DFT results

Formula & Symmetry & Case & Functional & Remark & Result \\
\hline
InBi$_2$SbTe$_6$ & Pm & two-dimensional (2D) nanosheet, 2-layer slab & hybrid DFT (HSE06) & doubtful & electron affinity (EA) 4.96 eV \\
(11$\bar{2}$0) layered alpha-lithium aluminium oxide surface & - & film 8.5 angstroms in thickness & DFT-PBEsol & - & ionization energy 5.92 eV \\
(110) tetragonal silver indium disulfide surface & - & film 8.4 angstroms in thickness & DFT (r2SCAN) & - & mean nearest-neighbour (NN) spacing 2.441 Å; film thickness (nucleus to nucleus) 7.155 Å; shortest nearest-neighbor distance 2.365 Å \\
CuAl & - & (11$\bar{2}$0) thin film, thickness ~10 Å, Ga replacing the outermost Al atoms & DFT-PBEsol & - & WF 4.33 eV \\